Computed values

| compound | space group | case | functional | DOS near E$_F$ (about ±0.4 eV) [states/eV per atom] |
|---|---|---|---|---|
| cubic Zr$_6$BiSb | Pm$\bar{3}$ | neutral interstitial Bi, calculated in a cell of 32 atoms | r2SCAN | 0.995 |
| rhombohedral ordered Sn$_{0.1875}$Si$_{0.3125}$Ge$_{0.5}$ | R3m | As dopant on a Ge site (site 5 of 8), 1 out of 24 | r2SCAN | 0.129 |
| trigonal Nb$_3$TiC$_2$Sn$_2$ | P3m1 | neutral Ti-on-Nb antisite defect (site 3 of 3), calculated in a cell of 32 atoms | PBEsol | 0.538 |
| WSi5C6 | P2 | P substituting for C (next to 3 Si and 1 W), 1 in 12 | HSE06 | 0.223 |
| trigonal Nb$_6$FeSn$_2$ | P31m | Ge dopant on a Sn site, 1 out of 6 | PBEsol | 0.762 |
| monoclinic Ti$_3$Nb$_3$Ge$_4$ | C2 | Sn dopant on a Ge site (site 2 of 3), 1 out of 12 | HSE06 | 0.304 |
| orthorhombic ordered Sn$_{0.375}$Ge$_{0.625}$ | Fmm2 | - | HSE06 | 0.038 |
| tetragonal ZrPd$_5$Ag$_2$ | I4/mmm | neutral Ag-on-Zr antisite defect, calculated in a cell of 32 atoms | r2SCAN | 0.421 |